DFT results

transition-state theory on r2SCAN+rVV10 gives the reaction Ca-O + H2 → Ca-H + H-O of one molecule with one Ca-O bond in glassy CaMgSi2O6 (typical site, 2.36 Å Ca–O bond between the attacked Ca (bonded to 6 O) and the leaving O (bonded to 1 Si, 1 Mg and 1 Ca, at 104° and 129° to the bond)) (remark: not checked against measurements; a learned potential made the glass; the attacked bond doesn't fully break; no tunnelling or back reaction) a common logarithm of the preexponential factor A in s⁻¹ (T = 25 °C, zero-point contribution included) of 12.2, a common logarithm of the preexponential factor A in s⁻¹ (T = 400 °C, zero-point contribution included) of 12.1 and a common logarithm of the preexponential factor A in s⁻¹ (T = 900 °C, zero-point contribution included) of 12.0.

r2SCAN+rVV10 gives the reaction O-AlMeCl* + H → O-AlMe* + HCl (ligand's removal by a hydrogen atom; following O-H* + AlMe2Cl → O-AlMeCl* + CH4; the grafted Al is bonded to one O and one OH of the surface) on α-cristobalite SiO2(101) with 4.9 single silanols per nm² (1.63 nm² cell) a highest occupied orbital energy E_HOMO of the unreacted slab (vacuum level at zero) of -7.32 eV, a vacuum-referenced LUMO level of the slab prior to the reaction of -1.81 eV and a Δμ⊥ per cell (TS minus unreacted surface, positive toward vacuum) of 0.11 e Å.

optB88-vdW//rev-vdW-DF2 gives an adsorbed H atom on the Al-terminated Al3Ti(110) surface precovered with 8.6 CH3/nm² (supercell area of 1.4 nm²) (remark: the same calculation in rev-vdW-DF2 missed its lab check on clean surfaces; the surface itself rearranges; the layer rearranges into a lower form than its reference; the layer is metastable) a formation energy referenced to gas-phase H2 of -0.26 eV and a ΔΔE_ads vs. clean surface (positive = weaker binding) of -0.12 eV.

r2SCAN + harmonic transition-state theory predicts that O vacancy close to the GaN(0001)/Al2O3 interface (1.7 Å into the amorphous Al2O3 from interface 2, the N face, (000-1), of GaN against Al2O3, total charge +1, reaction: H in the O vacancy → the vacancy + H on a nearby anion) (remark: one path at one site in one model; only H's modes are counted, with one too many at the saddle; no tunnelling; not checked against measurements) has a forward H/D kinetic isotope effect at 125 °C of 0.4, a forward H/D kinetic isotope effect at 400 °C of 0.6, a kr,H/kr,D at 125 °C of 1.2 and a kr,H/kr,D at 400 °C of 1.1.